Calculated properties

Calculations on Fe8Hg in I4/mmm with r2SCAN yield a calculated VBM–CBM gap of 0.0 eV.
With HSE12s, we obtain for FePt3 in I4/mmm (-1.5% equibiaxial strain in (001)) a calculated VBM–CBM gap of 0.0 eV.
Calculations on Ca4HgTe4S in Immm with MS1 yield a calculated VBM–CBM gap of 0.4 eV.
With r²SCAN+rVV10, we obtain for Mo2VTe6 in C2/m a calculated VBM–CBM gap of 0.0 eV.
With PBEsol, we obtain for Ca8CuNi3 in Pm a calculated VBM–CBM gap of 0.0 eV.
Calculations on FeF3 in Pm-3m (spins parallel) with HSE06 (remark: doubtful) yield a calculated VBM–CBM gap of 3.6 eV.
With r²SCAN+rVV10+SOC, we obtain for C6H4F4Br2P2 in P-1 a calculated VBM–CBM gap of 3.1 eV.
With LDA, we obtain for Ru2O3 in C2/m (on the lattice of V2O3) a calculated VBM–CBM gap of 0.0 eV.